DFT results

PBEsol predicts that Al3GaN4 [Pm-3m] has a highest zone-center phonon frequency of the computed cell of 674.3 1/cm and a ΔH_mix relative to AlN (Fm-3m) and GaN (Fm-3m) of 28.41 meV/atom.

PBE+D3(BJ) predicts that a freestanding sheet of HfZrSe4 [P2_1/m, #11] (2-layer slab) has an energy of cleavage of 0.48 J m-2.

HSE06 predicts that vanadium on the W site in a sheet of WS2 (with 14.3% vanadium) (remark: doubtful: the step to a band edge, which was taken from another method's bands, may not hold here) has an ionization potential (IP) of 6.00 eV.

PBEsol gives F substituting for O (next to 2 Zr) in HfZrO4 [P-4m2] (25% F) (remark: doubtful) a M_tot per cell of 0.102 Bohr magnetons and a largest local spin magnetic moment μ_spin of 0.069 Bohr magnetons.

PBE gives a neutral Hf vacancy in HfTi3N4 [P4/mmm, #123] (32-atom supercell) a D(E) averaged from about 0.4 eV below to about 0.4 eV above E_F of 0.364 states/eV per atom.

r²SCAN predicts that a neutral B vacancy in cristobalite-type BAsO4 [I-4] (30-atom cell, from the pure elements) has an energy of formation of 10.67 eV.

HSE06@PBE gives a (010)-oriented surface of monoclinic HfO2 (d_slab = 5.2 Å) a conduction band minimum below the vacuum level of 1.64 eV. In experiments on HfO2 (phase not stated), the electron affinity is 2.7 eV.

PBE predicts that NbAs2 [I4/mmm, #139] has a D(E) averaged from about 0.4 eV below to about 0.4 eV above E_F of 0.440 states/eV per atom.

PBE+D3(BJ) gives N on the S site in 1T-TiS2 ((0001)-oriented, in-plane biaxial strain of +1.5%, 1 of 18 sites doped) (remark: doubtful: the average over energy may be far from the value at the Fermi level itself, and can even change the other way) a D(E) averaged from about 0.4 eV below to about 0.4 eV above E_F of 0.165 states/eV per atom.

r2SCAN+D3(BJ) predicts that a sheet of W2MoS6 [Cm] (1 layer) has an E_f of -0.93 eV per atom.

PBE gives H on the O site (site 3 of 3) in Nb2O5 [Pbam, #55] (on 1 of 20 sublattice sites) (remark: doubtful: it includes the strain energy of another functional's geometry) an energy of substitution of 4.17 eV.

SevenNet-0 (machine-learned potential) gives WAlN2 [P3m1, #156] a bulk modulus K of 181 GPa.

LDA predicts that Al6NP2As3 [Cm, #8] has a conduction-band effective mass of 0.18 m_e.

r²SCAN gives Cu3TaSe2S2 [Cmm2, #35] a mean high-frequency relative permittivity of 6.221 and a n_avg (long-wavelength limit, mean over directions) of 2.494.

PBE predicts that a (110)-oriented surface of SnSeS [Imma, #74] (d_slab = 5.4 Å) has a ⟨d_NN⟩ of 2.545 Å, a slab thickness between the outermost nuclei of 3.290 Å and a separation of the closest pair of atoms of 2.493 Å.

PBEsol gives Al on the Si site in willemite-II Si3N4 [I-43d, #220] (on 1 of 12 sublattice sites) a cell parameter a of 6.489 Å, an avg. dopant–NN distance (4 neighbors) of 1.859 Å and a relative variation of the volume per atom of 1.511 %.